Simulation summary

r²SCAN+rVV10 run on Co 2-atom cluster supported on TiN(111) with a complete F layer occupying the next layer of N sites, lowest form found, unreacted with the surface (remark: this method missed its lab check; rests on an intact structure that is metastable against reacting with the surface; an idealized termination; the reference is hcp Co, though this method puts fcc lower) finished: energy per atom relative to the bulk metal = 3.51 eV
r²SCAN+rVV10 run on 6-atom Au cluster on CH₃-terminated Si(111), with one CH₃ per top-layer Si atom, lowest form found, unreacted with the surface (remark: this method missed its lab check) finished: energy per atom relative to the bulk metal = 1.50 eV, binding energy per atom relative to free atoms (positive = bound) = 2.32 eV, binding energy relative to separate adsorbed clusters of 4 and 2 atoms (positive if bound) = 2.62 eV, binding energy relative to separate adsorbed clusters of 3 and 3 atoms (positive if bound) = 3.92 eV